## nitratine (nitrate of soda) (R-3c, No. 167)
DFT-PBE results
lowest zone-centre optic mode frequency (negative when imaginary): 68.06 cm-1
average electronic part of the relative permittivity: 2.210
long-wavelength refractive index n_∞ averaged over polarisation directions: 1.487
extraordinary minus ordinary refractive index: -0.225
measured: refractive index = 1.5 (nitratine, at 589 nm, mean refractive index), size of the birefringence = 0.2485 (single crystal, at 589 nm)

## trigonal AlInGa2O6 (P-3m1, No. 164), (0001) biaxial strain, ε = +0.5%
DFT-PBEsol results
remark: doubtful
m_h* (harmonic average over directions): 1.866 mₑ

## rhombohedral V2CSi (R-3m, No. 166)
PET-OMAD-S (machine-learned potential) results
formation energy per atom: -0.57 eV/atom

## ZnO (R-3m), on the lattice of NiO
AM05 results
calculated band gap: 1.56 eV
measured: unstrained ZnO (wurtzite, P63mc): band gap = 3.2 eV